formula  space group  system  method  remark  result
Pt3Tl2SeS  R3m  -  DFT (PBEsol)  -  density of states within about 0.2 eV of the Fermi energy 0.641 states/eV per atom; single-crystal elastic constant C11 85.89 GPa; single-crystal elastic constant C12 87.79 GPa; single-crystal elastic constant C13 51.44 GPa; single-crystal elastic constant C33 85.07 GPa; single-crystal elastic constant C44 14.59 GPa
Nb5Ta  P-62m  on the lattice of Hf5Ta  r²SCAN-L  -  density of states within about 0.2 eV of the Fermi energy 1.829 states/eV per atom
ScLiAlSn intermetallic  Pmmm, No. 47  cell parameters taken from ScAgAlSn  revTPSS  -  density of states within about 0.2 eV of the Fermi energy 0.318 states/eV per atom; ⟨vF⟩ 6.569 10⁵ m/s
TaPd₆Zn intermetallic  P4/mmm, No. 123  at 9 gigapascals  MS-B86bl  doubtful  density of states within about 0.2 eV of the Fermi energy 0.421 states/eV per atom